With DFT (r2SCAN), we obtain for ordered W0.5Mo0.5Cr7 (No. 123) an avg. Bader vol. (W) of 18.7 Å3, an avg. Bader vol. (Mo) of 17.1 Å3 and an avg. Bader vol. (Cr) of 12.6 Å3.